1. MgGeTeO₆ in P321: r2SCAN+U+rVV10 ΔH_f -1.92 eV atom⁻¹
2. Ag₂HfTiO₅ in Cmm2: r2SCAN ΔH_f -2.35 eV atom⁻¹